First-principles data

- ZrSn2Ga [I4/mmm, No. 139]: HSE06 hybrid DFT volume 21.5 Å3/atom
- CaTlSbBr2Cl4 [C2, No. 5], ε_[001] = -3%, uniaxial: r2SCAN meta-GGA (remark: without LO-TO splitting) maximum zone-center phonon frequency (no LO-TO splitting) 238 cm^-1
- LiIrTe2 [P-3m1, No. 164], [11-20]–[1-100] shear strain: +4.5%: r2SCAN meta-GGA (remark: doubtful: the gap is so narrow that the bands may be crossed or inverted) computed VBM–CBM gap 0.14 eV
- Zr6InAl [Pm-3]: mBEEF formation energy from the elements -0.29 eV per atom
- Ba2SrNiO4 [C2/c]: r2SCAN meta-GGA total magnetic moment per atom 0.25 μB per atom
- CaMgS2 [P4/mmm, No. 123]: DFT-LDA lowest optical phonon frequency at Γ (imaginary shown as negative) 114.2 cm^-1
- TiRh4 [I4/mmm, No. 139]: LAK computed VBM–CBM gap 0.00 eV
- Co2NiAl3 [C2/m, No. 12]: HSE06 hybrid DFT density of states N(E) averaged over approximately EF ± 0.2 eV 0.220 states/eV per atom
- As2O2Se [I4/mmm]: SevenNet-0 (machine-learned potential) volume 15.2 Å3/atom
- Ba2CuTeO6 [I4/mmm, No. 139]: SevenNet-l3i5 (machine-learned potential) lowest optical phonon frequency at Γ (imaginary shown as negative) -53.86 cm^-1
- MgScInS4 [Imma, No. 74]: mBEEF me* 0.25 m_0
- Ag5InGe [P4/mmm, No. 123]: HSE06 hybrid DFT (remark: doubtful: it includes the strain energy of another functional's geometry) formation energy from the elements 0.06 eV per atom
- ZnSe (zinc selenide), ε_[110] = +3%, uniaxial: HSE06 hybrid DFT computed VBM–CBM gap 2.30 eV; vs lab value: unstrained ZnSe (cubic, F-43m): band gap 2.67 eV (300 K)
- Li2CdGeBr6 [R3, No. 146]: PET-OMat-S (machine-learned potential) lowest optical phonon frequency at Γ (imaginary shown as negative) 51.35 cm^-1
- Ca3GeO5 [P-43m, No. 215]: DD-RSH-CAM computed VBM–CBM gap 5.62 eV
- ordered Hf0.5Zr0.5N [I41/amd, No. 141]: HSE06 hybrid DFT volume 11.7 Å3/atom
- ordered Hg0.25Zn0.75Se0.5Te0.5 [R3m, No. 160], ε_[1-100] = +2%, uniaxial: MACE-MPA-0 (machine-learned potential) ΔE vs. the undeformed cell 1.729 meV atom⁻¹, longitudinal stress in uniaxial tension (+) or compression (−) 0.986 GPa
- Zr2C (dizirconium carbide) [P42/mnm, No. 136]: SCAN density of states N(E) averaged over approximately EF ± 0.2 eV 0.676 states/eV per atom
- Pb3CdS4 [R-3m, No. 166]: BEEF-vdW formation energy from the elements -0.61 eV per atom
- SrFeCoSi2 [I-4m2, No. 119]: DFT-LDA (remark: doubtful: it includes the strain energy of another functional's geometry) formation energy from the elements -0.55 eV per atom
- CaIn2PbBr6 [R3], -3% uniaxial strain along [0001]: HSE06 hybrid DFT computed VBM–CBM gap 3.70 eV
- HgCd5S4Te2 [R3, No. 146]: r2SCAN meta-GGA computed Eg^dir 0.590 eV
- TiSiN2O [Cc, No. 9]: mBJ (remark: doubtful) me* 5.26 m_0
- MgNbAl4 [F-43m]: DFT (PBEsol) volume 16.6 Å3/atom